Computed values

* (0001) surface of β-Si3N4 bearing 6.0 NH2 and 6.0 NH per square nanometer, band of the rock of NH2 bonded to Hf and Si (mixed with the twist of NH2 bonded to Hf and Si; one mode per cell) at the reacting site after the step N-H* + Hf(OMe)4 → N-Hf(OMe)3* + MeOH, 1.5 nm² cell: DFT (PBEsol) (remark: not checked against measurements; the product may have lower forms; less sure, as it couples to atoms that were held; rough, from few k-points) absolute IR intensity A per cell (E ∥ surface, both directions summed) 290 km/mol
* H/Si(110) (H-capped everywhere but the reacting site), band of the bend of GeH bonded to two Ge (one mode per cell) at the reacting site after the step GeH3* → GeH* + H2(g) (at two bonded surface atoms (Ge-GeH3 and Ge-H)), 1.3 nm² cell: rev-vdW-DF2 (remark: not checked against measurements; the product may have lower forms) surface-normal component of the infrared intensity per cell 4.3 km/mol
* a-SiO2 with 4.1 surface OH sites per nm², band of the Si-O stretch of OH bonded to Si (mixed with the motion of the slab's own bonds; the 3rd highest in wavenumber of 3 such; 2 modes per cell) at the reacting site after the step O-SiHCl2* + H2O → O-SiHCl(OH)* + HCl (earlier: SiHCl3 binds at O-H and loses Cl as HCl), 1.5 nm² cell: DFT (PBEsol) (remark: not checked against measurements; one small patch, and a learned potential made the glass; the product may have lower forms) surface-normal component of the infrared intensity per cell 48 km/mol
* hydroxylated α-Al2O3(0001), with 15.3 bridging OH per nm², band of the O-H stretch of hydrogen-bonded OH bonded to two Al (one mode per cell) at the reacting site after the step O-HfCl3* + H2O → O-HfCl2(OH)* + HCl (earlier: HfCl4 binds at O-H and loses Cl as HCl), 1.4 nm² cell: r2SCAN+rVV10 (remark: not checked against measurements; the product may have lower forms) surface-normal component of the infrared intensity per cell 85 km/mol